DFT results

At the ωB97X-D3(BJ) level, the transition state of the gas-phase reaction Si(OCH3)3(CH2CH2CH3) + cyclo[OSiH2OSiH2] → Si(OCH3)2(CH2CH2CH3)(OSiH2OSiH2OCH3) (singlet path; second reactant: a molecular model of a siloxane ring of two Si; surface modeled: silica) shows a Si-O distance (longer forming bond) of 1.92 Å and a Si-O Mayer bond order (longer forming bond) of 0.61.